Calculated properties

| crystal | symmetry | functional | remark | highest phonon wavenumber at q = 0 (without LO–TO splitting) [cm⁻¹] |
|---|---|---|---|---|
| AgHg2GaTe4 | I-4 | PBEsol | without LO-TO splitting | 199 |
| Fe-Pd compound Fe3Pd | Immm, no. 71 | PET-OMat-S (machine-learned potential) | without LO-TO splitting | 260 |
| HgInSbSe | R3m | WC | without LO-TO splitting | 192 |
| MgPb2Si2O7 | P-421m, no. 113 | r2SCAN | without LO-TO splitting | 1055 |